An ordered monolayer of the phosphonic acid C4H11O3P (R-PO(OH)2 → RPO3H* + H*, R = butyl, H* on a surface anion) on clean rutile SnO2(110) slab (Γ = 2.33 molecules nm⁻², 1/cell) was studied in rev-vdW-DF2 (remark: this kind of calculation missed its lab check; sensitive to the slab's thickness; such tilts were far too large; protons moved, so the layer isn't quite the equation's product), where its tilt of the tails from the surface normal equals 86 degrees.
An ordered monolayer of the phosphonic acid C8H19O3P (R-PO(OH)2 → RPO3* + H2, R = octyl) on bare (111)-oriented silver surface (Γ = 3.47 molecules nm⁻², 1/cell) was studied in rev-vdW-DF2 (remark: this kind of calculation missed its lab check; such tilts were far too large), where its tilt of the tails from the surface normal equals 51 degrees.
An ordered monolayer of the phosphonic acid C12H24F3O3P (R-PO(OH)2 → RPO3H* + H*, R = 12,12,12-trifluorododecyl, H* on a surface anion) on bare wurtzite ZnO(10-10) (2.98 molecules per nm², 1 per cell) was studied in rev-vdW-DF2 (remark: this kind of calculation missed its lab check; such tilts were far too large), where its tilt of the tails from the surface normal equals 54 degrees.
An ordered monolayer of the phosphonic acid C18H39O3P (R-PO(OH)2 → RPO3H* + ½ H2, R = octadecyl) on bare (111)-oriented nickel surface (Γ = 4.81 molecules nm⁻², 1/cell) was studied in rev-vdW-DF2 (remark: this kind of calculation missed its lab check; such tilts were far too large), where its tilt of the tails from the surface normal equals 31 degrees.